Simulation summary

Within DFT (r2SCAN), scotlandite (lead sulphite) is found to have a conduction-band effective mass of 0.69 mₑ. Within TASK, NaO6Pb2Sc (space group R3) is found to have a conduction-band effective mass of 0.49 mₑ. Within DFT (r2SCAN), dibismuth tetroxide (space group C2/c) ((100) in-plane biaxial strain of -3%) is found to have a conduction-band effective mass of 0.71 mₑ. Within DFT (r2SCAN), GeO4Si (space group I-4) (+5.4% shear, axes [100] and [001]) is found to have a conduction-band effective mass of 0.54 mₑ. Within WC, AlGaSSe2 (space group Cm) (Cm atomic arrangement with 57% mixed pairs) is found to have a conduction-band effective mass of 0.22 mₑ. Within r²SCAN+D3(BJ), Ga6Al2Se5S3 (space group P3m1) (+1.5% biaxial strain in the (0001) plane) is found to have a conduction-band effective mass of 0.63 mₑ. C6H4BrNO (space group P21) was studied in DFT (LDA) (remark: doubtful: it relaxed to a cell whose proportions differ from the given one's by over 8%), where its conduction-band effective mass equals 0.96 mₑ. C20H16Br2 (space group P-1) (P = 1.5 GPa) was studied in vdW-DF3-opt1, where its conduction-band effective mass equals 1.58 mₑ.